First-principles data

formula & symmetry & case & method & remark & result \\
\hline
Ag₂Pd(001) surface & I4/mmm & 17.8 Å thick film & r2SCAN+SOC & - & surface energy per unit area 1.06 J/m² \\
SnAgBaNaSe₄(100) surface & I-4 & 3.7 Å thick film & r2SCAN+SOC & - & surface energy per unit area 0.29 J/m² \\
Hf2InN & R3m & - & PET-OMat-S (machine-learned potential) & - & lowest q = 0 optical phonon frequency ν_opt (minus sign if imaginary) 76.19 cm-1 \\
Cu2HgSnSe3Te & Cm & neutral Hg-on-Sn antisite, 32-atom cell, from the pure elements & PBEsol & - & ΔE_f 0.77 eV \\
WLi₂O₄-IV(001) surface & - & 12.5 Å thick film & r²SCAN & - & surface energy per unit area 0.52 J/m² \\
Sn₂ZnBeAs₄(100) surface & I-4 & 5.7 Å thick film & HISS+SOC & - & EA 3.94 eV \\
Zn₂NiRh(110) surface & Fm-3m & 4.1 Å thick film & vdW-DF3-opt2 & - & surface energy per unit area 1.77 J/m² \\
Al₄Co₂Ir(0001) surface & R-3m & 19.4 Å thick film & vdW-DF & - & surface energy per unit area 1.70 J/m² \\
Co₂La₂Mg & P4/mbm & - & optB88-vdW & - & density of states N(E) averaged over approximately E_F ± 0.4 eV 1.272 states/eV per atom \\
ScCu5Sn2 & P4/mmm & neutral Cu vacancy (13-fold site), 32-atom cell, from the pure elements & LDA & doubtful: it includes the strain energy of another functional's geometry & ΔE_f 0.08 eV \\
NiTaSi(100) surface & Pnma & 12.3 Å thick film & r2SCAN+SOC & - & work function Φ 4.88 eV \\
Al₂AuBaGe & I4mm & silicon replacing germanium (Si_Ge), 1 of 5 replaced & r²SCAN & - & lattice parameter a 4.441 angstrom; unit-cell edge length c 11.32 angstrom; mean distance between the dopant and its 5 nearest neighbours 2.697 angstrom; relative variation of the volume per atom -0.608 % \\
Ti₄ZrHfN₆ & P3m1 & neutral hafnium-on-titanium antisite (Hf_Ti) (site 1 of 4), 48-site supercell, all Δμ = 0 relative to the elemental phases & PBEsol & - & ΔE_f 0.12 eV \\
Sr₄Ba₅ & I4/mmm & neutral strontium interstitial (Srᵢ), supercell size: 27 atoms & HSE06 & - & density of states N(E) averaged over approximately E_F ± 0.4 eV 1.200 states/eV per atom \\
Al₂W₃Zr₃C₄ & P3m1 & niobium replacing zirconium (Nb_Zr) (site 2 of 3), 1 of 12 replaced & r2SCAN+SOC & - & density of states N(E) averaged over approximately E_F ± 0.4 eV 0.394 states/eV per atom \\
TlK & - & film, in (11-20) orientation,, thickness t ≈ 11 Å & HISS+SOC & - & ionisation energy 2.55 eV \\
Ti₄C₂GeSn & P-6m2 & - & vdW-DF & doubtful: it includes the strain energy of another functional's geometry & enthalpy of formation -0.76 eV/atom \\
Ta₂ZrSiC₄(11-20) surface & P3m1 & 8.4 Å thick film & PET-OMat-S (machine-learned potential) & - & surface energy per unit area 1.59 J/m² \\
SnInMg₂Ba₈ & I4/mmm & - & r²SCAN & - & enthalpy of formation -0.26 eV/atom \\
MgPtIn & - & (100) film, about 14 Å thick, with Al for the outermost In & HSE06 & - & work function Φ 3.78 eV \\
BiZn₂SbN₄ & Pmn2₁ & - & r²SCAN & - & m_e* 0.72 m_0 \\
Cu₃AgSr₂Sb₄ & P-4m2 & neutral copper vacancy (V_Cu) (4-fold site), supercell size: 30 atoms & PBEsol & - & density of states N(E) averaged over approximately E_F ± 0.4 eV 0.350 states/eV per atom \\
Cr₃V(110) surface & Cmcm & 9.3 Å thick film & r²SCAN & - & work function Φ 3.98 eV \\
NbTi₂HfN₄ & P4mm & - & r²SCAN & - & density of states N(E) averaged over approximately E_F ± 0.4 eV 0.401 states/eV per atom \\
Nb₂TaSi₂(100) surface & P4/mbm & 13.4 Å thick film & HSE12 & doubtful: it includes the strain energy of another functional's geometry & surface energy per unit area 2.74 J/m² \\
Al₂Ga₂PAs₃ & Amm2 & indium replacing aluminum (In_Al) (next to 2 As and 2 P), 1 of 8 replaced & optB88-vdW & doubtful: it includes the strain energy of another functional's geometry & energy of substitution 0.97 eV \\
Nb4SiBi2 & I4/mcm & (101) surface, 11.1 Å film & GAM & - & calculated E_gap 0.00 eV \\
GaIrFeTi(110) surface & F-43m & 8.4 Å thick film & vdW-DF2 & - & magnetic moment per atom 0.18 μB/atom \\
RbNbI6 & R-3 & - & PBEsol & doubtful & hole conductivity effective mass (directional harmonic mean) 0.473 m_0 \\
AlCu₁₁ & P-62m & palladium replacing copper (Pd_Cu) (site 4 of 4), 1 of 33 replaced & HSE06 & - & energy of substitution -0.55 eV \\
Ti2RhN & R-3m & - & BEEF-vdW & - & density of states N(E) averaged over approximately E_F ± 0.2 eV 0.829 states/eV per atom; Fermi velocity averaged over the Fermi surface 2.867 10⁵ m/s \\
Ca4PdO6 & R-3c & La substituting for Ca (6-fold site), 1 in 16 & r²SCAN & - & total spin moment m_s of the cell 1 Bohr magnetons; highest spin moment of any atom 0.266 Bohr magnetons \\